Calculated properties

* zincblende InSb (F-43m), (110) facet, 13.7 Å film: MACE-MPA-0+D3(BJ) (machine-learned potential) surface energy σ 0.58 J m-2
* In3GaBi4 (I-42m), (001) surface, 4.9 Å film: r2SCAN+D3(BJ) (remark: doubtful: it includes the strain energy of another functional's geometry) surface energy σ 0.29 J m-2
* rocksalt LaAs, (001) facet, 9.2 Å film: DFT (PBEsol) surface energy σ 0.65 J m-2
* GaSe (P6_3/mmc), (10-10) facet, 9.8 Å film: DFT-LDA (remark: doubtful: it includes the strain energy of another functional's geometry) surface energy σ 0.52 J m-2